Calculated properties

* In2PAs in P3m1: GW (G0W0@PBE) computed band gap 0.61 eV
* BAsO4 in I-4, on the lattice of BPO4: DFT-HSE06 computed band gap 6.41 eV
* Cd2STe in P3m1, -0.75% biaxial strain in the (0001) plane: SCAN computed band gap 0.35 eV
* Li2NbOsS6 in R-3, at 2 GPa: DFT-PBEsol computed band gap 0.00 eV
* Li3Te4TaO12 in P1, triclinic, -2.25% biaxial (001) strain at constant perpendicular cell length: HSE06@PBE computed band gap 4.19 eV
* Li2RhGaO4 in P-3m1: SCAN computed band gap 1.34 eV
* Li2ZrTeO6 in R3, rhombohedral, -0.8% (0001) biaxial strain: r2SCAN+D3(BJ)-ATM+SOC computed band gap 3.83 eV [measured: unstrained Li2ZrTeO6 (R3): band gap = 4.06 eV]
* antimony sulfide, free-standing 2D crystal, uniaxial strain εxx = +4.8%, x ∥ shortest lattice vector: HSE06@PBE computed band gap 0.84 eV